First-principles data

[r²SCAN+rVV10] a free-standing (001) film of 6 cation layers cut from monoclinic (P21/c) HfO2, 2×1 cell, bare, doped with 1 Be for Hf and 1 O vacancy per 53 Å² cell, dopants in the second cation layer (remark: not checked against measurements): incorporation energy per Be dopant from wurtzite BeO, with monoclinic HfO2 as by-product = 1.949 eV per Be, dopant-induced shift in the vacuum-level step ΔE_vac (dopant side minus far side) = 0.49 eV
[PBEsol on r²SCAN+rVV10 geometries] freestanding Hf0.5Zr0.5O2 membrane with (-111) faces and 6 cation layers, derived from the monoclinic P21/c polymorph, Hf/Zr alternating planes, non-passivated, 1 Be_Hf and 1 V_O in each 44 Å² cell, dopants placed in the outermost cation layer (remark: not checked against measurements): incorporation energy per Be dopant from wurtzite BeO, with monoclinic HfO2 as by-product = 1.059 eV per Be, dopant-induced shift in the vacuum-level step ΔE_vac (dopant side minus far side) = 0.24 eV